| Crystal | Space group | System | Theory | Heat of solution of Ge [eV] | Heat of solution of Ge at saturation [eV] | Change of volume by one atom of Ge [Å³] |
|---|---|---|---|---|---|---|
| HfN5Ti5 | C2/m | Ge in dilute solid solution | r2SCAN | 3.24 | 4.58 | 13.4 |
| Fe5Co4 | I4/mmm | dilute Ge solute | r2SCAN | 0.15 | 0.20 | 1.9 |
| N4YZr5 | C2/m | Ge in dilute solid solution | r2SCAN | 0.74 | 2.92 | 16.0 |
| AlC2Ta3 MAX phase | - | Ge in dilute solid solution | r2SCAN | 0.22 | 0.25 | -1.3 |